Simulation summary

[PBEsol+SOC] intermetallic VCo2Pb in #225: density of states within about 0.2 eV of the Fermi energy = 1.250 states/eV per atom, max. atomic spin moment m_s = 0.995 μ_B, maximum absolute local orbital moment = 0.045 μ_B
[EAM (force field)] Cu5Co3PtNi in P4mm: minimum optical phonon frequency ω_min at the Γ point (imaginary modes negative) = 49.41 cm⁻¹
[N12] O6RuSrTe in #163: net magnetization = 0.22 μB per atom
[LDA] IrSb in Fm-3m: heat of formation = 0.22 eV/atom
[LDA] intermetallic Ir2VAl in #225: volume = 13.5 Å^3/atom
[SevenNet-0 (machine-learned potential)] intermetallic TaSn2 in #70: heat of formation = -0.05 eV/atom
[r2SCAN] intermetallic V2Ta5 in #139: volume = 16.8 Å^3/atom
[r2SCAN] uranium rhodium silicide URh2Si2 in #69, (110) biaxial strain, ε = +2.25%: net magnetization = 0.00 μB per atom
[PBEsol] Zr6FeGa5 in Immm: mass density = 7.423 g/cm^3, mean NN distance = 2.845 angstrom, cell parameter a = 4.236 angstrom, lattice parameter b = 7.785 angstrom, c-axis lattice parameter = 12.91 angstrom, average distance from the Ga site to its first coordination shell = 3.059 angstrom
[r2SCAN] YTeS in Cm: volume = 29.0 Å^3/atom
[OFR2] AsIn3Sb2 in #164, +1.6% strain along [0001], no Poisson relaxation: density of states within about 0.4 eV of the Fermi energy = 0.536 states/eV per atom
[SevenNet-l3i5 (machine-learned potential)] intermetallic NiPtCu3 in #44 (remark: without LO-TO splitting): ω_max(Γ) = 231 cm⁻¹
[HSE06] lead ruthenium tantalum oxide Pb2RuTaO6 in #123, (110) biaxial strain, ε = +2%: max. atomic spin moment m_s = 0.768 μ_B
[HSE06] YCoGe2 in Cmcm: calculated energy gap = 0.00 eV
[r2SCAN] Fe5CoPd2Ni2 in P4/mmm, -1% biaxial strain in the (001) plane: volume = 12.2 Å^3/atom
[r²SCAN+D3(BJ)] Br4C4S3 in #2, (010) in-plane biaxial strain of +1.5%, no out-of-plane cell relaxation: CBM effective mass = 1.52 mₑ